Within r²SCAN, the fcc Cu Σ13 (510)[001] symmetric tilt grain boundary containing Ni (substituting for Cu 1.5 Å from the boundary plane, one solute atom per 0.98 nm²) (remark: this method missed its lab check) is found to have a segregation energy from a substitutional site in bulk Cu (negative if bound) of 0.03 eV.
fluorine at the coincidence-lattice interface between the (111) face of Cu and the (0001) face of Ti (substituting for Cu on the interface plane, one solute atom per 0.66 nm², matched at 4:3 surface cells, rotated by 30°, Ti strained by -0.6% and -0.6%) was studied in r²SCAN (remark: not checked against measurements; an idealized interface, with no sites tried inside the Ti; the solute relaxes over 1 Å off that site), where its segregation energy from a substitutional site in bulk Cu (negative if bound) equals -1.84 eV.
Within GGA-PBEsol, Ge at the Cu(111)/α-quartz SiO2(0001) coincidence interface with O-terminated SiO2 (one solute atom per 0.66 nm², matched at 4:1 surface cells, rotated by 0°, SiO2 strained by 2.8% and 2.8%) (remark: not checked against measurements; an idealized interface, with no sites tried inside the SiO2) is found to have a segregation energy from a substitutional site in bulk Cu (negative if bound) (most stable site) of -0.28 eV.
Au at the Cu(111)/TaN(0001) coincidence interface with N-terminated WC-type TaN (substituting for Cu 2.9 Å from the interface plane, one solute atom per 0.66 nm², matched at 4:3 surface cells, rotated by 30°, TaN strained by -0.6% and -0.6%) was studied in r²SCAN (remark: not checked against measurements; an idealized interface, with no sites tried inside the TaN), where its segregation energy from a substitutional site in bulk Cu (negative if bound) equals 0.07 eV.